Relaxed structures from a DFT study of the aqueous cleavage of the Ga-Sb bond of Ga(OH)2(H2O)-SbH2 (a cluster model of GaSb) by HBr; 3 further explicit waters, its parts already together

They can include metastable forms and fragments. Learned potentials proposed many of the starting structures.

An intermediate (1 Br, 1 Ga, 13 H, 6 O and 1 Sb atoms, singlet), relaxed in B3LYP-D4 in a continuum of water:
22
pbc="F F F"
O -0.963 0.585 1.126
Ga -1.297 0.655 -0.735
O 0.165 -0.528 -1.343
O 2.426 0.738 -0.904
Sb -1.245 3.017 -1.884
Br -3.205 -0.776 -1.143
O 0.279 -2.822 -0.087
O 1.619 1.195 1.643
O -0.839 -1.875 2.185
H -1.541 1.192 1.613
H 0.216 -1.429 -0.885
H 2.36 1.585 -1.373
H 2.227 0.955 0.046
H -1.204 2.288 -3.441
H 0.475 3.024 -1.806
H -0.296 -3.484 -0.503
H 1.955 0.526 2.258
H -0.166 -2.587 0.772
H 1.063 -0.08 -1.229
H 0.661 0.966 1.505
H -0.953 -0.949 1.835
H -1.737 -2.197 2.352

An intermediate (1 Br, 1 Ga, 13 H, 6 O and 1 Sb atoms, singlet), relaxed in B3LYP-D4 in a continuum of water:
22
pbc="F F F"
O 1.549 0.271 -1.593
Ga 1.473 1.119 0.046
O 1.27 -0.21 1.322
O -2.511 -0.949 -0.656
Sb -0.698 2.691 0.08
Br 3.388 2.464 0.483
O 0.988 -2.83 0.673
O -1.495 -0.311 1.881
O -0.159 -1.856 -1.677
H 1.492 0.897 -2.331
H 1.698 0.001 2.166
H -2.079 2.076 -0.653
H -1.669 -1.262 -1.081
H -1.265 3.159 1.591
H -0.521 4.173 -0.698
H -0.528 -0.278 1.716
H 1.173 -1.895 0.947
H 1.859 -3.225 0.519
H -1.882 -0.523 1.002
H -2.719 -0.114 -1.103
H 0.208 -2.338 -0.9
H 0.427 -1.06 -1.734

The products' complex (1 Br, 1 Ga, 13 H, 6 O and 1 Sb atoms, singlet), relaxed in B3LYP-D4 in a continuum of water:
22
pbc="F F F"
O 1.253 -0.257 -0.754
Ga 1.046 1.105 0.622
O -0.444 0.727 1.64
O 0.787 2.572 -0.459
Sb 0.235 -3 1.788
Br 3.057 1.112 1.853
O -1.005 2.265 -2.458
O -2.361 -0.616 0.251
O -0.897 -0.42 -2.039
H 0.374 -0.373 -1.328
H -0.334 2.443 -1.746
H -2.303 -1.53 0.571
H 0.637 3.382 0.051
H 0.887 -1.831 2.865
H 1.531 -2.758 0.68
H 1.106 -4.262 2.568
H -0.599 2.586 -3.278
H -1.527 -0.543 -1.281
H -0.233 0.135 2.38
H -1.683 -0.126 0.788
H 1.486 -1.139 -0.412
H -1.01 0.529 -2.306

The products' complex (1 Br, 1 Ga, 13 H, 6 O and 1 Sb atoms, singlet), relaxed in B3LYP-D4 in a continuum of water:
22
pbc="F F F"
O 1.28 0.016 -0.989
Ga 1.384 0.696 0.835
O 1.232 2.525 0.691
O -0.091 -0.046 1.646
Sb 0.523 -3.398 0.019
Br 3.452 -0.067 1.672
O -0.741 3.264 -1.013
O -2.226 -0.59 0.095
O -0.947 0.711 -1.941
H 0.372 0.29 -1.446
H -0.025 3.049 -0.358
H -2.202 -1.549 -0.045
H -0.255 0.313 2.531
H 0.761 -3.61 1.704
H 0.742 -5.074 -0.287
H -1.177 -3.589 0.173
H -1.491 3.566 -0.479
H -1.527 0.238 -1.29
H 2.065 2.96 0.455
H -1.469 -0.41 0.715
H 1.319 -0.961 -1.028
H -0.979 1.663 -1.662
